We ran MACE-MPA-0 (machine-learned potential) on the (110) surface of MgYPdAg (space group F-43m) (7.2 Å film) and found that its surface formation energy is 0.8 J/m^2.
We ran GGA-PBEsol on the (010) surface of GaAl2Sb3 (space group Cc) (6.5 Å film) and found that its surface formation energy is 0.6 J/m^2.
When the (100) surface of YAg2GaAl (space group P4/nmm) (8.3 Å film) is calculated with PET-OMAD-S (machine-learned potential), the surface formation energy is 1.2 J/m^2.
When the (112̄0) facet of hexagonal delafossite YCuO₂ (8.8 Å film) is calculated with DFT-LDA (remark: doubtful: it includes the strain energy of another functional's geometry), the surface formation energy is 1.2 J/m^2.
When the (100) facet of CaPtAuAl₂ (space group P4/nmm) (8.6 Å film) is calculated with r²SCAN+SOC (remark: doubtful: it includes the strain energy of another functional's geometry), the surface formation energy is 1.1 J/m^2.
When the (100) facet of Hg₂Zn₃Se₅ (space group Imm2) (4.1 Å film) is calculated with SevenNet-0 (machine-learned potential), the surface formation energy is 0.2 J/m^2.
We ran HSE on the (101̄0) facet of LiTl₂TiCl₆ (space group P3̄m1) (5.9 Å film) and found that its surface formation energy is 0.1 J/m^2.
We ran MACE-MPA-0 (machine-learned potential) on the (100) facet of LaMnSi (space group P4/nmm) (8.0 Å film) and found that its surface formation energy is 0.8 J/m^2.